[r²SCAN] rhodium zinc germanide Rh2ZnGe (Fm-3m): ρ = 10.60 g cm⁻³, atomisation energy per atom = 4.58 eV atom⁻¹, N(E_F) = 0.346 per eV per atom